{"formula": "NaLi2GaI4", "sg": "I4/mmm", "xc": "HSE03", "theoretical bandgap energy [eV]": 2.19}
{"formula": "Li2AcAlSe3S", "sg": "Cm", "xc": "DFT-HSE06", "theoretical bandgap energy [eV]": 3.09}